First-principles data

ωB97M-V//r2SCAN+rVV10 predicts that the reaction N-H* + PH2(tBu) → N-PH2* + isobutane (PH2(tBu) = (tert-butyl)phosphine) on amorphous Si3N4 with 4.3 NH2 and 4.3 NH per nm² (1.16 nm² cell) (remark: not checked against measurements; its edge-sharing tetrahedra may be unusually reactive; one patch of a glass that a learned potential made; the slab has a lower form) has a reaction energy from the separated reactants to the adsorbed products of -0.57 eV, a ΔE$_r$ for non-interacting reactants going to non-interacting products of -0.19 eV, a reaction energy between isolated reactants and isolated products, surface annealed of -0.37 eV and a by-product desorption energy of 0.37 eV.

rev-vdW-DF2 predicts that the reaction Ta((CH3)3CN)(N(CH3)2)(NH)* → Ta((CH3)3CN)(HN(CH3)2)N* on N-terminated ε-TaN(10-11) (remark: this method puts whole depositions too far uphill) has a ΔE$_r$ (each adsorbed species calculated separately) of 0.50 eV.

RPBE//rev-vdW-DF2 gives the elementary step W(OH)F$_4$* + * → WF$_4$* + OH* on W(110) (remark: this method puts whole depositions too far uphill) a ΔE$_r$ (each adsorbed species calculated separately) of -0.46 eV.

optB88-vdW//rev-vdW-DF2 gives the reaction H2* + O* → OH* + H* on Mo(321) (remark: not checked against measurements) a ΔE$_r$ (each adsorbed species calculated separately) of -0.32 eV.

RPBE//rev-vdW-DF2 predicts that SiBr$_3$CH$_3$(ads) → SiBr$_3$(ads) + CH$_3$(ads) on NbSi$_2$(10-12) with Si termination (remark: not checked against measurements) has a ΔE$_r$ (each adsorbed species calculated separately) of -0.36 eV.

RPBE//rev-vdW-DF2 predicts that the reaction Al(EtCp)(CH3)* → Al(CH3)* + (EtCp)* on Al/Co-terminated CoAl(110) (remark: this method puts whole depositions too far uphill) has a ΔE$_r$ (each adsorbed species calculated separately) of -0.37 eV.

PBE0-D3(BJ) on r2SCAN+rVV10 geometries predicts that the reaction Hf-O + HF → Hf-F + H-O of one molecule with one Hf-O bond in glassy HfO$_2$ (lowest value found among bonds of this type) (remark: the same calculation in r2SCAN+rVV10 missed its lab check on reaction energies; a learned potential made the glass; the search is unsure in glasses with a metal; the attacked bond doesn't fully break) has an energy of the product minus that of the free molecule plus the empty glass of -1.54 eV.

RPBE//r2SCAN+rVV10 gives the reaction BuNH2 → C4H10N* + H* (by C-H scission, on the surface's metal atoms; BuNH2 = butylamine) on TiN(100) (clean surface) (surface cell area 1.16 nm²) (remark: not checked against measurements) a reaction energy from the separated reactants to the adsorbed products of 1.04 eV.

rev-vdW-DF2 predicts that RuO* → Ru* + O* on Ru(10-15) (remark: this method puts whole depositions too far uphill) has a ΔE$_r$ (each adsorbed species calculated separately) of -0.02 eV.

optB88-vdW//rev-vdW-DF2 gives the reaction SiFCH3* → SiCH3* + F* on Si-terminated CoSi2(111) (remark: not checked against measurements) a ΔE$_r$ (each adsorbed species calculated separately) of 0.28 eV.

RPBE//r2SCAN+rVV10 gives the etch step (*Si)GeCl3 + H(g) → *Si• + GeHCl3(g) (H• breaking the last Ge-Si back bond, from the Ge side) on (111) surface of silicon with one H atop every top-layer Si atom (1.15 nm² supercell) (remark: not checked against measurements; its electronic state is in doubt) a reaction energy before product desorption, relative to the separated reactants of -1.00 eV and an E$_{des}$ of the gaseous product of -0.22 eV.

optB88-vdW//r2SCAN+rVV10 predicts that the reaction O-H* + MoO2Cl2 → O-MoO2Cl* + HCl on amorphous MoO3 with 4.1 OH per nm² (a model of molybdenum's native oxide) (1.46 nm² cell) (remark: not checked against measurements; one patch of a glass that a learned potential made) has a ΔE$_r$ for non-interacting reactants going to non-interacting products of -0.05 eV.

optB88-vdW//r2SCAN+rVV10 predicts that the reaction O-H* + Ru(tmm)(CO)3 → O-Ru(CO)3(tmm·H)* (Ru(tmm)(CO)3 = tricarbonyl(trimethylenemethane)ruthenium) at a full inhibitor layer of acetic acid (bound by AcOH + OH* → C2H3O2* + H2O; 3.4 per nm²), less one molecule per cell, on amorphous WO$_3$ with 4.1 × 10¹⁴ OH/cm² (model of W native oxide) (surface cell area 1.46 nm²) (remark: not checked against measurements; one patch of a glass that a learned potential made) has a reaction energy from the separated reactants to the adsorbed products of -0.90 eV.

optB88-vdW//rev-vdW-DF2 gives CH$_2$NH* dissociation to CH$_2$N* + H* over Si-terminated HfSi(210) (lattice constants b < c < a) (remark: not checked against measurements) a ΔE$_r$ (each adsorbed species calculated separately) of -0.21 eV.

rev-vdW-DF2 gives CH$_4$* ⟶ CH$_3$* + H* at the Al-terminated (110) facet of γ-phase TiAl (remark: not checked against measurements) a ΔE$_r$ (each adsorbed species calculated separately) of 0.13 eV.

HSE06-D3(BJ)//r2SCAN+rVV10 predicts that the reaction O-H* + Hf(MeCp)2Me(OMe) → O-Hf(MeCp)2(OMe)* + CH4 (Hf(MeCp)2Me(OMe) = methoxo(methyl)bis(methylcyclopentadienyl)hafnium) on amorphous SiO$_2$ surface with an OH density of 4.1 nm⁻² (surface cell area 1.45 nm²) (remark: not checked against measurements; one patch of a glass that a learned potential made; the gaseous product is hardly bound there; the reference surface relaxed to a lower form; the slab has a lower form) has a reaction energy from the separated reactants to the adsorbed products of -2.80 eV.